We ran LDA on Be2Br3Cl [Cm] (remark: doubtful: it includes the strain energy of another functional's geometry) and found that its energy of mixing from BeBr2 and BeCl2 in the Ibam structure is 2.155 meV/atom.